| compound | symmetry | case | method | result |
|---|---|---|---|---|
| MgScZrN3 | C2/m, monoclinic | neutral V_N defect | r2SCAN | change of the net moment by a vacancy 0.00 μB |
| La6Cu7Sb8(02-21) | R3, rhombohedral | - | r2SCAN | surface energy 0.9 J/m² |
| CaCoGe | P4/nmm | - | r2SCAN | largest atomic moment 1.30 μB; magnetisation 0.00 T; size of the spin polarisation at Fermi level 0.00 %; lead of parallel spins over the best other order -52 meV per magnetic atom |
| K3(SH)2(SeH) | P-1, triclinic | - | r2SCAN | density 2.02 g/cm³; energy above competing phases 2 meV/atom; cohesive energy 2.88 eV/atom |